Calculated properties

half-Heusler TiRhSb (space group F-43m) by r2SCAN => (∂Eg/∂T)_V at 300 K -0.18 meV/K, electron-phonon zero-point renormalization of the band gap (fixed lattice) -38 meV, fixed-lattice el-ph ΔEg(300 K) including ZPR -74 meV